Computed values

We ran TASK on an O vacancy near the interface of amorphous Al2O3 on amorphous SiO2 (2.6 Å into the amorphous Al2O3 from interface 1, at a site bonded to 3 Al) (remark: one site in one model; a nearby site is lower; a lower state of another sort isn't counted; not converged with the cell's size; a lower structure may be missing; the same calculation in HSE06 missed its lab check) and found that its ε(+2/+1) − E$_{VBM}$, a-Al$_{2}$O$_{3}$ is 2.33 eV.